* MnV4 (I4/m): DFT-PBEsol minimum optical phonon frequency ω_min at the Γ point (imaginary modes negative) 209.0 cm-1
* CSi (P3m1), +1.5% shear deformation between [11-20] and [0001]: DFT (LDA) (remark: doubtful) CBM effective mass 0.35 m_0 [expt.: unstrained CSi (phase not stated): electron mass 0.6 m_e (mean value)]
* InO6Sc3 (R3): GW (G0W0@r2SCAN) E_onset (α = 10 μm⁻¹) 6.188 eV, optical reflectivity at a wavelength of 589 nm 11.17 %, refractive index at a wavelength of 589 nm 2.004, imaginary part of the refractive index at 589 nm 0.000, refractive index at a wavelength of 193 nm 2.932, imaginary part of the refractive index at 193 nm 0.376
* Cd7STe6 (I-4m2), using the Hg7STe6 cell parameters: DFT (r2SCAN) CBM effective mass 0.09 m_0